First-principles data

crystal & case & functional & remark & wavenumber of the soft transverse optical phonon polarised along a [1/cm] & ω_soft (E ∥ b) [1/cm] & frequency of the c-polarised soft phonon [1/cm] & fraction of the a-axis ionic permittivity due to the soft mode & soft-mode dielectric strength normalised to the sum over all polar phonons (E ∥ b) & fraction of the c-axis ionic permittivity due to the soft mode \\
\hline
perovskite SrTiO3 with 1 Zr for Ti in 4 formula units & stress-free, space group P1, pseudocubic axes a ≤ b ≤ c & DFT-LDA & the same calculation in r2SCAN+rVV10 missed its lab check; the cell is polar, so this may be a frozen ferroelectric's response; omits the quantum motion that keeps real SrTiO3 non-polar & 35 & 84 & 45 & 0.33 & 0.75 & 0.15 \\